DFT results

At the r²SCAN level, interstitial O in CsRbZnO2 (Ima2) shows a binding energy of a single interstitial O atom of 0.36 eV, a relaxation volume of one O interstitial of 25.4 Å3 and a change in total magnetic moment of the cell on adding one O atom of 0.00 μB.
At the r²SCAN level, the point defect O_i in Cu3LuBa2O6 (No. 123) shows a binding energy of a single interstitial O atom of 1.11 eV, a relaxation volume of one O interstitial of 0.7 Å3, a change in total magnetic moment of the cell on adding one O atom of 0.00 μB and an abs(ΔV) for one added O atom of 0.7 Å3.
According to r²SCAN, interstitial O in Zr2Os3Ir (P63/mmc) has a binding energy of a single interstitial O atom of 1.30 eV, a relaxation volume of one O interstitial of 7.8 Å3 and a change in total magnetic moment of the cell on adding one O atom of 0.00 μB.
According to r²SCAN, the point defect O_i in NbCs3O4 (No. 11) has a binding energy of a single interstitial O atom of -0.06 eV, a relaxation volume of one O interstitial of 3.4 Å3 and a change in total magnetic moment of the cell on adding one O atom of 0.00 μB.
At the r²SCAN level, the point defect O_i in Y2Gd2Ba3O9 (No. 146) shows a binding energy of a single interstitial O atom of 0.06 eV, a relaxation volume of one O interstitial of 7.3 Å3 and a change in total magnetic moment of the cell on adding one O atom of 0.00 μB.